DFT results

[r²SCAN] Ag2IrO4 in No. 10: volume = 16.8 Å³/atom
[r²SCAN] BaCaSn2 in Amm2: volume = 35.6 Å³/atom
[r2SCAN+rVV10] Ca4HgSe5 in No. 160: volume = 33.6 Å³/atom
[r²SCAN] YNbO2(SeO3)2 in No. 64: volume = 13.6 Å³/atom
[r2SCAN+rVV10] Mg2HgS3 in No. 43: volume = 23.4 Å³/atom
[r²SCAN] Mn3Fe2Si3 in No. 193: volume = 12.2 Å³/atom
[r²SCAN] Sc7CrW12O48 in No. 1: volume = 18.1 Å³/atom
[r²SCAN] Ti3Si2 in No. 127: volume = 15.1 Å³/atom
[r2SCAN+rVV10] Cs20Bi16N in No. 6, spin-paired calculation: volume = 46.1 Å³/atom
[r2SCAN+rVV10] Ti3GeO8 in No. 65: volume = 10.1 Å³/atom
[r2SCANh] Sr23MgSn4O32 in No. 65, spin-paired calculation: volume = 17.0 Å³/atom
[r²SCAN] Ca16Al23SbO52 in No. 82: volume = 14.9 Å³/atom
[r2SCAN+D4] Ta3Te4Se2 in No. 12: volume = 25.8 Å³/atom
[r2SCAN+rVV10] K3TaTe2Se2 in No. 42: volume = 35.1 Å³/atom
[r²SCAN] CaPd3Ge2 in C2/m: volume = 17.7 Å³/atom
[r²SCAN] MgAg3Sn in Cmcm: volume = 18.9 Å³/atom